1. Se3Sn4Te (Pm-3m): RPA@r2SCAN (remark: doubtful: the cell and its end members may not have kept one structure) E_mix (ref. SnTe and SnSe, both Fm-3m) 29.27 meV per atom
2. SeSn4Te3 (Pm-3m): DFT (PBEsol) (remark: doubtful: the cell and its end members may not have kept one structure) E_mix (ref. SnTe and SnSe, both Fm-3m) 22.93 meV per atom